Calculated properties

According to LAK on r2SCAN geometries, an O atom (bonded to 4 Zn at 1.90 to 2.27 Å) in a-InGaZnO (In:Ga:Zn = 1:1:4) (defect-free quenched configuration #5) (remark: such values missed their lab check; a learned potential made the glass) has a ¹⁷O quadrupolar coupling constant C_Q of -1.95 MHz. According to HSE06 on r2SCAN geometries, an O atom (of a hydroxyl; neighbours In at 2.16 Å (which has 6 O), In at 2.22 Å (5 O), Zn at 2.28 Å (5 O); H at 0.964 Å; 0.96 Å from the defect) at interstitial H (charge +1; as a hydroxyl; nearest metals In at 2.7 Å, In at 2.8 Å, Zn at 2.8 Å, Zn at 2.8 Å and Ga at 3.1 Å) in a-InGaZnO (In:Ga:Zn = 2:1:3) (remark: such values missed their lab check; a learned potential made the glass; includes a lasting rearrangement of the glass) has a ¹⁷O quadrupolar coupling constant C_Q of -6.82 MHz and a η (EFG) of 0.44.